Simulation summary

Within r2SCAN+rVV10, rutile TiO2 with 2 Gd for Ti and 1 O vacancy in 12 formula units (lowest arrangement found, stress-free, space group P1) (remark: not checked against measurements; the rutile cell is partly reconstructed; the rutile cell can't hold a distortion that may lower it) is found to have a mean Gd–X distance (X = bonded atom) of 2.282 Å, a shortest Gd bond length of 2.203 Å, an ECoN(Gd) of 6.3, a maximum Gd displacement from the ideal position of 0.49 Å, a mean Ti–X distance (X = bonded atom) of 1.917 Å and a shortest Ti bond length of 1.747 Å. GdAlO₃ with the ilmenite structure (stress-free, space group R-3) was studied in r2SCAN+rVV10 (remark: not checked against measurements; the ilmenite-type cell's phonons weren't tested), where its mean Gd–X distance (X = bonded atom) equals 2.274 Å, its ECoN(Gd) equals 5.5, its mean Al–X distance (X = bonded atom) equals 1.940 Å and its ECoN(Al) equals 5.9.